formula & space group & case & expt. & method & result \\
\hline
WCeO$_4$Cl & Pc & based on the r²SCAN + U crystal structure & - & r²SCAN0 & calculated E$_g$ (direct) 4.08 eV \\
θ-CuAl2 & I4/mcm & - & formation enthalpy = -9.75 kcal/mol (298 K) & revPBE & E$_f$ -0.2 eV atom⁻¹ \\